Simulation summary

Formula	Case	Method	Remark	Result
α-cristobalite SiO2(101) with 4.9 single silanols per nm²	etch step (*O)3Si(OH) + HF(g) → (*O)2SiF(OH) + *OH (HF breaking the Si-O back bond), 1.63 nm² cell	transition-state theory on ωB97M-V//r2SCAN+rVV10	r2SCAN+rVV10 missed its lab check on barriers; a higher saddle may lie on the way	log10 of the rate per empty site in s⁻¹ for gas-phase reactant at 1 Torr crossing the barrier at 25 °C -10.9; log10 of the rate per empty site in s⁻¹ for gas-phase reactant at 1 Torr crossing the barrier at 250 °C -5.3; log10 of the rate per empty site in s⁻¹ for gas-phase reactant at 1 Torr crossing the barrier at 600 °C -2.3; log10 of the unimolecular rate constant in s⁻¹ at 25 °C, adsorbed state to transition state -10.4; log10 of the unimolecular rate constant in s⁻¹ at 250 °C, adsorbed state to transition state -0.6; log10 of the unimolecular rate constant in s⁻¹ at 600 °C, adsorbed state to transition state 4.6
Si(001)-(2×1):Cl	reaction GeH2(g) + Cl* → GeH2Cl* (insertion in a surface bond) at a surface Ge atom next to Ge, surface cell area 2.36 nm²	transition-state theory on RPBE//r2SCAN+rVV10	not checked against measurements; a barrierless path may exist	base-10 logarithm of the per-site rate (s⁻¹, per free site) of barrier crossing from the gas at 1 Torr and 400 °C -1.1; base-10 logarithm of the per-site rate (s⁻¹, per free site) of barrier crossing from the gas at 1 Torr and 600 °C -0.5; base-10 logarithm of the per-site rate (s⁻¹, per free site) of barrier crossing from the gas at 1 Torr and 800 °C 0.0; base-10 logarithm of the per-site rate (s⁻¹, per free site) of barrier crossing from the gas at 1 Torr and 1000 °C 0.3
Si(100)-(2×1), with one H on each dimer atom	etch step (*Si)Si(OH)3 + HF(g) → *SiH + SiF(OH)3(g) (HF breaking the last Si-Si back bond; once the site has reacted with 2 H2O), 1.18 nm² cell	transition-state theory on HSE06-D3(BJ)//r2SCAN+rVV10	r2SCAN+rVV10 missed its lab check on barriers	log10 of the rate per empty site in s⁻¹ for gas-phase reactant at 1 Torr crossing the barrier at 25 °C -17.4; log10 of the rate per empty site in s⁻¹ for gas-phase reactant at 1 Torr crossing the barrier at 250 °C -8.8; log10 of the rate per empty site in s⁻¹ for gas-phase reactant at 1 Torr crossing the barrier at 600 °C -4.1; log10 of the unimolecular rate constant in s⁻¹ at 25 °C, adsorbed state to transition state -13.9; log10 of the unimolecular rate constant in s⁻¹ at 250 °C, adsorbed state to transition state -2.5; log10 of the unimolecular rate constant in s⁻¹ at 600 °C, adsorbed state to transition state 3.6
Cl-covered Si(001)-2×1, with one C atom just under the site	reaction GeH4(g) + Cl* → H* + GeH3Cl(g) (exchange with a surface group; the two bonds swap partners) at a surface Si atom, 2.36 nm² cell	transition-state theory on ωB97M-V//r2SCAN+rVV10	not checked against measurements	base-10 logarithm of the per-site rate (s⁻¹, per free site) of barrier crossing from the gas at 1 Torr and 400 °C -8.7; base-10 logarithm of the per-site rate (s⁻¹, per free site) of barrier crossing from the gas at 1 Torr and 600 °C -6.0; base-10 logarithm of the per-site rate (s⁻¹, per free site) of barrier crossing from the gas at 1 Torr and 800 °C -4.3; base-10 logarithm of the per-site rate (s⁻¹, per free site) of barrier crossing from the gas at 1 Torr and 1000 °C -3.1
β-Si3N4(0001) with 6.0 NH2 and 6.0 NH per nm²	reaction N-H* + HfBr4 → N-HfBr3* + HBr (first ligand exchange), 1.50 nm² cell	transition-state theory on rev-vdW-DF2//r2SCAN+rVV10	r2SCAN+rVV10 missed its lab check on barriers; a lower path may exist; the products lie above the transition state	base-10 logarithm of the per-site rate (s⁻¹, per free site) of barrier crossing from the gas at 1 Torr and 100 °C 2.9; base-10 logarithm of the per-site rate (s⁻¹, per free site) of barrier crossing from the gas at 1 Torr and 200 °C 2.1; base-10 logarithm of the per-site rate (s⁻¹, per free site) of barrier crossing from the gas at 1 Torr and 300 °C 1.6; base-10 logarithm of the per-site rate (s⁻¹, per free site) of barrier crossing from the gas at 1 Torr and 400 °C 1.2
Ge(111), with one H on each top Ge atom	etch step (*Ge)3GeH + CF2(g) → (*Ge)2GeH-CF2-*Ge (CF2 inserting into the Ge-Ge back bond), 1.25 nm² cell	transition-state theory on rev-vdW-DF2//r2SCAN+rVV10	r2SCAN+rVV10 missed its lab check on barriers	log10 reaction rate (s⁻¹ per free site, from gas, 1 Torr, 25 °C) -6.7; log10 reaction rate (s⁻¹ per free site, from gas, 1 Torr, 250 °C) -3.3; log10 reaction rate (s⁻¹ per free site, from gas, 1 Torr, 600 °C) -1.3; common logarithm of the rate coefficient in s⁻¹ for crossing the barrier from the adsorbed state at 25 °C 1.6
fluorinated monoclinic HfO2(-111), with 18.3 F per nm²	ligand transfer F* + NbCl5 → Cl* + NbFCl4, which hands Cl to a top Hf atom (originally bonded to 5 F and 3 O), 1.31 nm² cell	transition-state theory on RPBE//r2SCAN+rVV10	r2SCAN+rVV10 missed its lab check on barriers; a higher saddle may lie on the way; the products lie above the transition state; the starting site has a lower form; the surface is metastable, as it has a lower form; this method's largest rise lies between other states	log10 of the rate per empty site in s⁻¹ for gas-phase reactant at 1 Torr crossing the barrier at 150 °C -24.2; log10 of the rate per empty site in s⁻¹ for gas-phase reactant at 1 Torr crossing the barrier at 250 °C -19.8; log10 of the rate per empty site in s⁻¹ for gas-phase reactant at 1 Torr crossing the barrier at 350 °C -16.7
clean Si(001)-(2×1) with one Sb substituted at the closest like top-layer site that is not bonded to the reaction site	reaction GeH4(g) → GeH3* + H* (dissociative adsorption) at the two atoms of one dimer (bare Si and bare Si), surface cell area 2.36 nm²	transition-state theory on HSE06-D3(BJ)//r2SCAN+rVV10	r2SCAN+rVV10 missed its lab check on barriers	base-10 logarithm of the per-site rate (s⁻¹, per free site) of barrier crossing from the gas at 1 Torr and 400 °C 3.8; base-10 logarithm of the per-site rate (s⁻¹, per free site) of barrier crossing from the gas at 1 Torr and 600 °C 3.6; base-10 logarithm of the per-site rate (s⁻¹, per free site) of barrier crossing from the gas at 1 Torr and 800 °C 3.6; base-10 logarithm of the per-site rate (s⁻¹, per free site) of barrier crossing from the gas at 1 Torr and 1000 °C 3.6; log10 of the rate coefficient in s⁻¹ for crossing the barrier out of the adsorbed state at 400 °C 9.8; log10 of the rate coefficient in s⁻¹ for crossing the barrier out of the adsorbed state at 600 °C 10.3
hydroxylated β-Ga2O3(010) surface (5.8 terminal OH nm⁻², 5.8 bridging OH nm⁻²)	reaction (O)2GaMe* + H2O → (O)2Ga(OH)* + CH4 (co-reactant's ligand exchange; following O-H* + GaMe3 → O-GaMe2* + CH4 and then O-H* + O-GaMe2* → (O)2GaMe* + CH4; the grafted Ga is bonded to two O and two OH of the surface), surface cell area 1.37 nm²	transition-state theory on RPBE//r2SCAN+rVV10	r2SCAN+rVV10 missed its lab check on barriers; a higher saddle may lie on the way; a lower path may exist; the barrier may be largely the molecule's release from another site	base-10 logarithm of the per-site rate (s⁻¹, per free site) of barrier crossing from the gas at 1 Torr and 200 °C -10.1; base-10 logarithm of the per-site rate (s⁻¹, per free site) of barrier crossing from the gas at 1 Torr and 300 °C -8.1; base-10 logarithm of the per-site rate (s⁻¹, per free site) of barrier crossing from the gas at 1 Torr and 400 °C -6.7; log10 of the rate coefficient in s⁻¹ for crossing the barrier out of the adsorbed state at 100 °C -5.5; log10 of the rate coefficient in s⁻¹ for crossing the barrier out of the adsorbed state at 200 °C -1.7; log10 of the rate coefficient in s⁻¹ for crossing the barrier out of the adsorbed state at 300 °C 0.8
TiN(111), with a full layer of O in the places of the next N, and H on one O in three	etch step *Ti + *OH + HF(g) → *Ti-F + H2O(g) (HF turning OH into H2O), 0.93 nm² cell	transition-state theory on r2SCAN+rVV10	not checked against measurements	log10 of the rate per empty site in s⁻¹ for gas-phase reactant at 1 Torr crossing the barrier at 250 °C -9.1; log10 of the rate per empty site in s⁻¹ for gas-phase reactant at 1 Torr crossing the barrier at 600 °C -4.3; log10 of the unimolecular rate constant in s⁻¹ at 25 °C, adsorbed state to transition state -19.0; log10 of the unimolecular rate constant in s⁻¹ at 250 °C, adsorbed state to transition state -5.4; log10 of the unimolecular rate constant in s⁻¹ at 600 °C, adsorbed state to transition state 1.9
clean In0.5Ga0.5As(110) surface	etch step *InCl2 + Cl2(g) → *InCl2-Cl + Cl (on 1 As and 1 In) (Cl2 splitting its Cl-Cl bond; once the site has reacted with 2 Cl2), surface unit cell of 1.46 nm²	transition-state theory on HSE06-D3(BJ)//r2SCAN+rVV10	not checked against measurements; a barrierless path may exist; a lower path may exist; a surface atom is also pulled from its site; the alloy is an ordered stand-in; the saddle may be that of another motion	log10 of the rate per empty site in s⁻¹ for gas-phase reactant at 1 Torr crossing the barrier at 600 °C 4.1; log10(k/s⁻¹) from an intermediate at 25 °C 4.8; log10(k/s⁻¹) from an intermediate at 250 °C 7.9; log10(k/s⁻¹) from an intermediate at 600 °C 9.6
a-Al2O3 surface, F surface density 7.2 nm⁻²	ligand transfer F* + Hhfac → hfac* + HF, which hands hfac to a top Al atom (originally bonded to 2 O and 2 F), surface unit cell of 1.11 nm²	transition-state theory on ωB97M-V//r2SCAN+rVV10	r2SCAN+rVV10 missed its lab check on barriers; a lower path may exist; one patch of a glass that a learned potential made; the barrier may be largely the molecule's release from another site; the surface is metastable, as it has a lower form	log10 of the rate per empty site in s⁻¹ for gas-phase reactant at 1 Torr crossing the barrier at 250 °C -0.1; log10 of the rate per empty site in s⁻¹ for gas-phase reactant at 1 Torr crossing the barrier at 350 °C -0.2; log10 of the unimolecular rate constant in s⁻¹ at 150 °C, adsorbed state to transition state -1.8; log10 of the unimolecular rate constant in s⁻¹ at 250 °C, adsorbed state to transition state 1.0; log10 of the unimolecular rate constant in s⁻¹ at 350 °C, adsorbed state to transition state 2.9
fluorinated wz-ZnO(10-10), 11.9 F nm⁻²	ligand transfer F* + SiCl3(CH3) → Cl* + SiFCl2(CH3), which hands Cl to a top Zn atom (originally bonded to 4 F and 1 O), surface unit cell of 1.34 nm²	transition-state theory on rev-vdW-DF2//r2SCAN+rVV10	r2SCAN+rVV10 missed its lab check on barriers; the surface is metastable, as it has a lower form	log10 of the rate per empty site in s⁻¹ for gas-phase reactant at 1 Torr crossing the barrier at 150 °C -2.5; log10 of the rate per empty site in s⁻¹ for gas-phase reactant at 1 Torr crossing the barrier at 250 °C -1.9; log10 of the rate per empty site in s⁻¹ for gas-phase reactant at 1 Torr crossing the barrier at 350 °C -1.5; log10 of the unimolecular rate constant in s⁻¹ at 150 °C, adsorbed state to transition state 4.5; log10 of the unimolecular rate constant in s⁻¹ at 250 °C, adsorbed state to transition state 5.9; log10 of the unimolecular rate constant in s⁻¹ at 350 °C, adsorbed state to transition state 6.8
In0.5Ga0.5P(001)-2×2:H	reaction Ga(CH3)3(g) + H* → Ga(CH3)2* + CH4(g) (exchange with a surface group; the molecule's C atom bonds to the surface group's H atom, and the rest of the molecule stays on the surface) at a surface P atom, 1 H/dimer, cell area 1.28 nm²	transition-state theory on HSE06-D3(BJ)//r2SCAN+rVV10	not checked against measurements; one random arrangement of the alloy	base-10 logarithm of the per-site rate (s⁻¹, per free site) of barrier crossing from the gas at 1 Torr and 400 °C 1.0; base-10 logarithm of the per-site rate (s⁻¹, per free site) of barrier crossing from the gas at 1 Torr and 550 °C 0.9; base-10 logarithm of the per-site rate (s⁻¹, per free site) of barrier crossing from the gas at 1 Torr and 700 °C 0.9; log10 of the rate coefficient in s⁻¹ for crossing the barrier out of the adsorbed state at 400 °C 5.5; log10 of the rate coefficient in s⁻¹ for crossing the barrier out of the adsorbed state at 550 °C 6.8; log10 of the rate coefficient in s⁻¹ for crossing the barrier out of the adsorbed state at 700 °C 7.7
clean AlN(0001)-2×2 with Al adatoms	reaction H2(g) → H* + H* (dissociative adsorption; H goes to the Al rest atom and H to the Al adatom) at an adatom and the nearest rest atom (bare Al and bare Al), 1.00 nm² cell	transition-state theory on r2SCAN+rVV10	this method missed its lab check on barriers	log10 reaction rate (s⁻¹ per free site, from the gas, 1 Torr, 1100 °C) 4.6; log10 reaction rate (s⁻¹ per free site, from the gas, 1 Torr, 1350 °C) 4.6; log10 reaction rate (s⁻¹ per free site, from the gas, 1 Torr, 1600 °C) 4.5
bare anatase TiO2(101)	etch step CH3F(g) → CH3 (on 1 O) + F (on 1 Ti) (CH3F breaking its C-F bond), 1.16 nm² cell	transition-state theory on RPBE//r2SCAN+rVV10	not checked against measurements	log10 of the rate per empty site in s⁻¹ for gas-phase reactant at 1 Torr crossing the barrier at 25 °C -29.0; log10 of the rate per empty site in s⁻¹ for gas-phase reactant at 1 Torr crossing the barrier at 250 °C -15.9; log10 of the rate per empty site in s⁻¹ for gas-phase reactant at 1 Torr crossing the barrier at 600 °C -8.7
m-ZrO2(-111), clean surface	etch step CH3F(g) → CH3 (on 1 O) + F (on 1 Zr) (CH3F breaking its C-F bond), surface unit cell of 1.33 nm²	transition-state theory on RPBE//r2SCAN+rVV10	not checked against measurements	log10 of the rate per empty site in s⁻¹ for gas-phase reactant at 1 Torr crossing the barrier at 25 °C -25.2; log10 of the rate per empty site in s⁻¹ for gas-phase reactant at 1 Torr crossing the barrier at 250 °C -13.7; log10 of the rate per empty site in s⁻¹ for gas-phase reactant at 1 Torr crossing the barrier at 600 °C -7.4
otherwise H-passivated GaN(0001) slab in which one In replaces the nearest like top-layer atom not bonded to the reactive site	reaction NH3(g) + CH3* → NH2* + CH4(g) (exchange with a surface group; the molecule's H atom bonds to the surface group's C atom, and the rest of the molecule stays on the surface) at a surface Ga atom, H adatoms at 0.75 per surface atom, one of them on an adjacent Ga, 1.05 nm² cell	transition-state theory on RPBE//r2SCAN+rVV10	not checked against measurements	base-10 logarithm of the per-site rate (s⁻¹, per free site) of barrier crossing from the gas at 1 Torr and 700 °C -0.2; base-10 logarithm of the per-site rate (s⁻¹, per free site) of barrier crossing from the gas at 1 Torr and 900 °C 0.2; base-10 logarithm of the per-site rate (s⁻¹, per free site) of barrier crossing from the gas at 1 Torr and 1100 °C 0.5; log10 of the rate coefficient in s⁻¹ for crossing the barrier out of the adsorbed state at 700 °C 5.8; log10 of the rate coefficient in s⁻¹ for crossing the barrier out of the adsorbed state at 900 °C 7.0; log10 of the rate coefficient in s⁻¹ for crossing the barrier out of the adsorbed state at 1100 °C 7.8
Cl-terminated Si(001)-(2×1) with one subsurface P atom directly below the reaction site	reaction SiCl2(g) + Cl* → SiCl3* (insertion in a surface bond) at a surface Si atom, surface cell area 2.36 nm²	transition-state theory on r2SCAN+rVV10	not checked against measurements	base-10 logarithm of the per-site rate (s⁻¹, per free site) of barrier crossing from the gas at 1 Torr and 400 °C 1.4; base-10 logarithm of the per-site rate (s⁻¹, per free site) of barrier crossing from the gas at 1 Torr and 600 °C 1.4; base-10 logarithm of the per-site rate (s⁻¹, per free site) of barrier crossing from the gas at 1 Torr and 800 °C 1.4; base-10 logarithm of the per-site rate (s⁻¹, per free site) of barrier crossing from the gas at 1 Torr and 1000 °C 1.5; log10 of the rate constant in s⁻¹ from the start of the path at 400 °C 10.3; log10 of the rate constant in s⁻¹ from the start of the path at 600 °C 10.6